First-principles data

Task: estimate the TASK result for an O vacancy with added 2 H near the interface of amorphous Al2O3 on amorphous InGaZnO4 (5.1 Å into the amorphous Al2O3 from interface 1) (remark: one site in one model; shallow levels aren't counted; the passivant doesn't stay bonded at the defect).
Answer: thermodynamically stable charge state with E_F at the valence band maximum of amorphous InGaZnO4 4 e and stable defect charge for the Fermi level at the bottom of the conduction band of amorphous InGaZnO4 2 e

Task: estimate the r2SCAN+rVV10 result for a free-standing (001) slab of tetragonal (P42/nmc) ZrO2 with 6 cation layers (indexing cell 3.6 Å × 3.6 Å × 5.2 Å, HCl uptake of 1 per 26 Å² per side) (remark: not checked against measurements; the film left that phase as it relaxed, and what it became depends on the search; sensitive to the arrangement of H; the k-mesh can miss a band edge).
Answer: ionization energy averaged over both surfaces 7.92 eV, electron affinity E_vac − E_C (avg. of both sides) 4.11 eV and calculated E_gap (counting any surface states) 3.81 eV

Task: estimate the HSE06 on r2SCAN geometries result for an O atom (bonded to 1 In, 1 Ga and 2 Zn; 3.89 Å from the defect) at interstitial H (charge -1; as a hydroxyl; nearest metals Ga at 2.4 Å, Zn at 2.5 Å, In at 2.5 Å, Zn at 3.0 Å and In at 3.0 Å) in a-InGaZnO4 at a low density of 4.75 g/cm³ (remark: such values missed their lab check; a learned potential made the glass; it may ionize in a larger cell; metals trap two of the electrons, and in HSE06 such forms are almost never as stable as charge +1).
Answer: nuclear quadrupole coupling constant C_Q of ¹⁷O -2.81 MHz

Q: What does r2SCAN+rVV10 + transition-state theory with a kT/h prefactor give for oxygen vacancy near the a-HfO2/a-SiO2 interface (0.8 Å into the amorphous SiO2 from interface 1, total charge 0, reaction: the O vacancy + H2 → 2 H on its cations) (remark: one path at one site in one model; the bonds that change differ from those named; may include a change elsewhere in the stack; not checked against measurements)?
A: The decadic logarithm of the forward rate constant in 1/s, corrected for zero-point energy, at 125 °C is -22.0, the decadic logarithm of the forward rate constant in 1/s, corrected for zero-point energy, at 400 °C is -7.5, the log10 of the ZPE-corrected reverse rate constant in s⁻¹ at 125 °C is -9.7 and the log10 of the ZPE-corrected reverse rate constant in s⁻¹ at 400 °C is -0.3.